DFT results

Hf2ZrVN4 in No. 47, at a pressure of 3 GPa; DFT-PBEsol; calculated E_g: 0.0 eV
Rb2VBr5 in I4mm, -2.4% uniaxial strain along [001]; DFT-r2SCAN; volume: 36 A^3/atom
Rb3SiH7 in No. 127; DFT-PBEsol; calculated E_g^dir: 2.818 eV
SnPt2S3Se3 in No. 156, ε_biax = -2.4% in the (0001) plane; evGW0@r2SCAN; calculated E_g: 1.3 eV
Na3GaTe4 in No. 121; vdW-DF-cx; density of states N(E) averaged over approximately E_F ± 0.2 eV: 1.130 states/eV per atom
Nb3B4 in No. 71, ε_biax = +1% in the (100) plane; DFT (LDA); density of states N(E) averaged over approximately E_F ± 0.2 eV: 0.292 states/eV per atom; strain energy per atom: 4.023 meV atom⁻¹; average in-plane stress (tensile positive): 6.162 GPa
AgBGeS4 in No. 82; DFT-PBEsol; average electron effective mass: 0.38 m0
Cu2InAlSe4 in Aem2; WC (remark: doubtful: it includes the strain energy of another functional's geometry); formation energy: -0.4 eV atom⁻¹
TiHf2NbO8 in No. 8, under uniaxial strain of +2.4% in the [001] direction; DFT-r2SCAN; distance from Nb to its farthest first-shell neighbor: 2.085 angstrom; mean transverse normal strain: -0.786 %
C5H5ClIP in P21/m; rVV10; volume: 16 A^3/atom
Ta2Ni3PdAu2 in No. 21; DFT (LDA); density of states N(E) averaged over approximately E_F ± 0.4 eV: 0.742 states/eV per atom
ULa2O6 in No. 164; DFT-PBEsol; calculated E_g^dir: 2.087 eV
Ge2Si in No. 139, atoms initially in the MoSi2-type arrangement; GFN1-xTB (tight binding); density of states N(E) averaged over approximately E_F ± 0.2 eV: 0.446 states/eV per atom; average Fermi velocity: 9.268 10⁵ m/s
Co3Zn2B2 in No. 65; DFT-r2SCAN (remark: doubtful); formation energy: -0.1 eV atom⁻¹
Zn6S2Te3Se in No. 1; DFT-r2SCAN; hole effective mass (harmonic mean over directions): 0.325 m0
Ta2CrCu in No. 123; vdW-DF; volume: 15 A^3/atom